DFT results

Within DFT (r2SCAN), S interstitial at the asymmetric 70° (10 -6 -4 1)/(8 -6 -2 -9) grain boundary in hcp Ru (site ranked 25 of 76 by stability with a machine-learned interatomic potential (1 = most stable), 0.99 solute atoms/nm²) (remark: not checked against measurements) is found to have a segregation energy relative to the most stable bulk Ru site (negative = bound) of -1.95 eV.